First-principles data

## cesium tetrachlorocuprate(II) (#62)
BEEF-vdW results
calculated Eg: 0.49 eV